Computed values

Task: estimate the EAM (force field) result for CoCuAl$_2$ (P4/mmm) (at p = 2.5 GPa).
Answer: cell volume per atom 13 A^3/atom